With PBEsol, we obtain for the point defect Ca_Mg in Mg2LaPt2 (No. 10) (1 in every 12 substituted) a density of states within about 0.4 eV of the Fermi energy of 0.560 states/eV per atom. With r2SCAN-L, we obtain for CrFe17Ga6 (No. 5) (remark: doubtful) a density of states within about 0.4 eV of the Fermi energy of 0.675 states/eV per atom, a near-EF spin polarization of -16.85 % and a maximum local spin moment of 2.309 μB. With PBEsol, we obtain for YNi3Ga2 (No. 191) a density of states within about 0.4 eV of the Fermi energy of 0.552 states/eV per atom. With PBEsol, we obtain for Zr2PtNiGe4 (No. 6) a density of states within about 0.4 eV of the Fermi energy of 0.464 states/eV per atom. With HSE06, we obtain for the point defect La_Ba in Ba2Au4Ga3Sb (No. 21) (1 in every 6 substituted) a density of states within about 0.4 eV of the Fermi energy of 0.420 states/eV per atom. With r2SCAN+D3(BJ), we obtain for the point defect Ti_V in V (No. 229) (with 3.12% titanium) a density of states within about 0.4 eV of the Fermi energy of 1.558 states/eV per atom. With r2SCAN+D3(BJ), we obtain for P substituting for S (site 3 of 6) in TiSn3S6Te2 (P3m1) (1 in 24) a density of states within about 0.4 eV of the Fermi energy of 0.191 states/eV per atom. Calculations on Fe2PtPdGaSi (No. 99) with PBEsol yield a density of states within about 0.4 eV of the Fermi energy of 0.654 states/eV per atom, a near-EF spin polarization of -63.65 % and a maximum local spin moment of 2.167 μB. Calculations on Pd substituting for Ni in LaNiN (P42/mmc) (12.5% Pd) with PBEsol yield a density of states within about 0.4 eV of the Fermi energy of 0.551 states/eV per atom. With PBEsol, we obtain for Co2Rh3NiAl6 (No. 71) (remark: doubtful: the average over energy may be far from the value at the Fermi level itself, and can even change the other way) a density of states within about 0.4 eV of the Fermi energy of 0.481 states/eV per atom. With LDA, we obtain for Pb substituting for Sn (site 3 of 4) in ZrMn6AlSn5 (P-6m2) (1 in 15) a density of states within about 0.4 eV of the Fermi energy of 0.742 states/eV per atom, a near-EF spin polarization of 15.26 %, a total spin moment per cell of 35.27 μB and a maximum local spin moment of 2.061 μB. With optPBE-vdW, we obtain for a neutral Te vacancy (site 1 of 3) in Hf2TiTe6 (P-3m1) (36-atom cell) a density of states within about 0.4 eV of the Fermi energy of 0.462 states/eV per atom. Calculations on the point defect Co_Ti in TiCr2 (No. 227) (1 in every 8 substituted) with r²SCAN yield a density of states within about 0.4 eV of the Fermi energy of 0.703 states/eV per atom, a near-EF spin polarization of 9.62 %, a total spin moment per cell of 4.321 μB and a maximum local spin moment of 2.012 μB. With LDA, we obtain for the neutral point defect Ta_Pt (next to 3 S and 3 Se) in TaPt2S2Se4 (No. 156) (calculated in a cell of 36 atoms) a density of states within about 0.4 eV of the Fermi energy of 0.388 states/eV per atom. Calculations on CaPd4Bi2 (No. 136) with PBEsol yield a density of states within about 0.4 eV of the Fermi energy of 0.529 states/eV per atom, a Hill shear modulus of 23.50 GPa, a Young's modulus E in the Hill approximation of 65.47 GPa, a second-order elastic constant C11 of 106.5 GPa, a second-order elastic constant C12 of 92.28 GPa and a second-order elastic constant C13 of 95.03 GPa. Calculations on the point defect Ge_Ga in AuGa2Se4 (No. 111) (1 in every 8 substituted) with TM yield a density of states within about 0.4 eV of the Fermi energy of 0.432 states/eV per atom. Calculations on La substituting for Y (site 2 of 2) in Y3BiTe2 (C2/m) (1 in 15) with PBEsol yield a density of states within about 0.4 eV of the Fermi energy of 0.465 states/eV per atom. Calculations on Ca2AgSi3 (Fmmm) with LDA yield a density of states within about 0.4 eV of the Fermi energy of 0.249 states/eV per atom. With HSE06, we obtain for the point defect P_C (next to 3 Mo and 3 Ta) in Ta2Mo5C3N4 (No. 187) (with 8.33% phosphorus) (remark: doubtful: differences from other cells or methods may come from unequal k-meshes, smearings or other settings) a density of states within about 0.4 eV of the Fermi energy of 0.325 states/eV per atom. With r²SCAN, we obtain for the point defect Ge_In (site 1 of 2) in Zr5AgIn4 (No. 123) (1 in every 16 substituted) a density of states within about 0.4 eV of the Fermi energy of 0.632 states/eV per atom. With PBEsol, we obtain for a neutral Pd vacancy (site 1 of 2) in Ba8Pt2Pd3 (C2/m) (26-atom cell) a density of states within about 0.4 eV of the Fermi energy of 0.564 states/eV per atom. With vdW-DF-C09, we obtain for Pd substituting for Sn in NiAs-type SnCu (P63/mmc) (12.5% Pd) a density of states within about 0.4 eV of the Fermi energy of 0.365 states/eV per atom. With SOGGA, we obtain for HfZr6In (No. 187) a density of states within about 0.4 eV of the Fermi energy of 1.034 states/eV per atom. With HSE06, we obtain for Fe6ZnInN2 (No. 225) a density of states within about 0.4 eV of the Fermi energy of 0.276 states/eV per atom, a near-EF spin polarization of -64.22 % and a maximum local spin moment of 2.420 μB. With r²SCAN, we obtain for GaB2 (No. 191) a density of states within about 0.4 eV of the Fermi energy of 0.156 states/eV per atom. Calculations on the neutral point defect Ag_Pt in ScPt2Ag (No. 139) (calculated in a cell of 32 atoms) with r²SCAN yield a density of states within about 0.4 eV of the Fermi energy of 0.323 states/eV per atom. Calculations on the point defect Pb_Ga in Nb2GaC (No. 166) (1 in every 7 substituted) with r2SCAN+SOC yield a density of states within about 0.4 eV of the Fermi energy of 0.479 states/eV per atom. Calculations on Co6HfZr2Si6 (No. 69) with LDA yield a density of states within about 0.4 eV of the Fermi energy of 0.593 states/eV per atom. With r²SCAN, we obtain for Ta3Ir (No. 223) a density of states within about 0.4 eV of the Fermi energy of 0.485 states/eV per atom. With BEEF-vdW, we obtain for the point defect Nb_Ti (3-fold site) in Ti2WC2 (No. 160) (1 in every 14 substituted) a density of states within about 0.4 eV of the Fermi energy of 0.321 states/eV per atom. With AM05, we obtain for ScUCo3Ge (No. 186) a density of states within about 0.4 eV of the Fermi energy of 1.171 states/eV per atom and an E_mix (ref. U2Co3Ge and Sc2Co3Ge, both P63/mmc) of 67.75 meV atom⁻¹. With PBEsol, we obtain for Ti3Ru2Au (No. 123) a density of states within about 0.4 eV of the Fermi energy of 0.748 states/eV per atom.